Calculated properties

HSE06 run on AgCo2BO4 (space group I-42m, no. 121) (remark: not the ground state) finished: hole mass (harmonic mean over directions) = 1.382 m_e, largest spin moment on one atom = 2.616 μB
v2-sregTM run on Si4GeSn3 (space group Cm) finished: density of states within about 0.2 eV of the Fermi level = 0.022 states/eV per atom
HSE06 run on V2Ni (space group Fmmm, no. 69) finished: bulk modulus = 218 GPa
r2SCAN run on HfZrO4 (space group Pmmn), +1.5% shear strain between [010] and [100] finished: lowest optical phonon at the zone centre (negative if imaginary) = 29.51 cm⁻¹
HSE06 run on Na2AgAsSe4 (space group I-4, no. 82) finished: mean electron mass = 1.11 electron masses
PBEsol run on TaSi3Ge4 (space group Pm, no. 6) finished: density of states within about 0.2 eV of the Fermi level = 0.517 states/eV per atom
MACE-MPA-0+D3(BJ) (machine-learned potential) run on InGa3P3As (space group Amm2), +0.5% uniaxial strain along [001] finished: volume = 22 Å³ per atom
HSE06 run on LiCuGa2Se2S2 (space group C2, no. 5) finished: energy of formation = -0.9 eV per atom
HSE06 run on ZnSe, -1% biaxial strain parallel to (110) finished: calculated smallest direct gap = 2.443 eV [observed: unstrained ZnSe (sphalerite, F-43m): band gap 2.58 eV (at Γ)]
rVV10 run on In4Te2SeS (space group R3m, no. 160) finished: energy of formation = -0.4 eV per atom
MACE-MPA-0 (machine-learned potential) run on TiCr3 (space group Immm, no. 71) finished: energy of formation = 0.0 eV per atom
r2SCAN run on Cu2GeS3 (space group Imm2, no. 44), under uniaxial strain of -1.2% in the [001] direction finished: lattice constant a = 3.772 Å, lattice constant b = 11.14 Å, lattice constant c = 5.213 Å, density = 4.487 g/cm³, mean distance to the nearest neighbour = 2.245 Å, shortest distance from Cu to its first shell of neighbours = 2.270 Å [observed: unstrained Cu2GeS3 (α, tetragonal): density 4.46 g/cm³ (experimental)]
PBEsol run on Sr2TaNbF14 (space group Pm, no. 6), -0.75% biaxial strain parallel to (001) (remark: without LO-TO splitting) finished: top optical phonon = 650 cm⁻¹
HSE06 run on LaCu2GeSi (space group I4mm, no. 107) finished: energy of formation = -0.6 eV per atom
rMS-RPBEl run on MnAu (space group P4/mmm, no. 123) finished: net moment = 0.0 μB per atom
PBE0 run on RbKSe6At2 (space group R3, no. 146) finished: calculated smallest direct gap = 2.873 eV
HISS run on 2H-NbSe2 (space group P63/mmc), +1.5% biaxial strain in the (0001) plane finished: calculated band gap = 0.0 eV [observed: unstrained NbSe2 (P63/mmc): band gap 0 eV (a metal, no gap)]
SCAN run on MgCu2SiTe3Se (space group Cm, no. 8) (remark: doubtful: it includes the strain energy of another functional's geometry) finished: energy of formation = -0.4 eV per atom
r2SCAN+SOC run on Ge4AsP3 (space group I4mm), at 6 GPa finished: calculated band gap = 0.0 eV
MACE-MPA-0 (machine-learned potential) run on Ag5Cu (space group Pmmm, no. 47) finished: bulk modulus = 87 GPa
PBEsol run on CaBeSi2N4 (space group I-4, no. 82) finished: bulk modulus = 159 GPa
PET-MAD-S 1.6 (machine-learned potential) run on Hf2Si (space group I4/mcm, no. 140) finished: lowest optical phonon at the zone centre (negative if imaginary) = 103.7 cm⁻¹
PBEsol run on Lu2WMo (space group P4mm, no. 99) finished: bulk modulus = 94 GPa
HSE06 run on WTaAl2 (space group Cmmm) finished: density of states within about 0.2 eV of the Fermi level = 0.533 states/eV per atom, mean Fermi velocity = 6.132 10⁵ m/s